Calculated properties

densified amorphous SiO2, reaction Si-O + HCl → Si-Cl + H-O of one molecule with one Si-O bond, at one 1.62 Å bond picked as typical, with the attacked Si bonded to 4 O, and the leaving O to 2 Si at an angle of 139° to the bond, in the product / r2SCAN+rVV10 (remark: the glass is a bond-switching model; the attacked bond doesn't fully break) / distance from the attacked Si to the leaving O 1.80 Å / distance from the attacked Si to the molecule's Cl 2.19 Å / distance from the molecule's Cl to the transferred H 2.58 Å / distance from the leaving O to the transferred H 1.01 Å